Computed values

compound	case	functional	remark	result
adsorbate-free cubic-phase TaN(100) with structural distortion	surface Ta atom (bonded to 5 N, and to S of the adsorbate; 0.6 Å below the adsorbate-free surface's top heavy atom) beside reacted SF6 (split into F2S (on Ta) and 4 × F (on Ta)), coverage 0.65 per nm²	PBEsol ΔSCF on r2SCAN+rVV10 geometries	its lab check passed, but had no case like this; the thin slab distorts; the surface is metastable, as it has a lower form; the slab is probably too thin, so it may be 0.4 eV off; its calibration, in a metal, may not carry over; other products may be lower	Ta 4f7/2 core-electron binding energy (CEBE) from E_F on a scale anchored to one measured line 23.52 eV
bare Ta(110) slab	surface Ta atom (bonded to 10 Ta, and to 2 C and Ru of the adsorbate; 0.1 Å above the adsorbate-free surface's top heavy atom) beside the adsorbed product of the step Ru(dmbd)(CO)3 → Ru(dmbd)(CO)2* + CO* (dmbd = 2,3-dimethylbutadiene), coverage 0.81 per nm²	PBEsol ΔSCF on r2SCAN+rVV10 geometries	its lab check passed, but had no case like this; the product may have lower forms	Ta 4f7/2 core-electron binding energy (CEBE) from E_F on a scale anchored to one measured line 22.22 eV; E_B(Ta 4f7/2) − E_B(substrate Ta 4f7/2) 0.66 eV
α-cristobalite SiO2(101) with 4.9 single silanols per nm²	Ta atom (in Cl3HOTa; bonded to O and 3 Cl, and to 2 O of the surface) of the adsorbed product of the step O-TaCl4* + H2O → O-TaCl3(OH)* + HCl (earlier: TaCl5 binds at O-H and loses Cl as HCl), coverage 0.61 per nm²	HSE06 ΔSCF on r2SCAN+rVV10 geometries	its lab check passed, but had no case like this; its calibration, in a metal, may not carry over; the product may have lower forms; less sure for a transition metal in a compound	BE(Ta 4f7/2) relative to E_vac of the surface prior to adsorption (single-line experimental calibration) 33.30 eV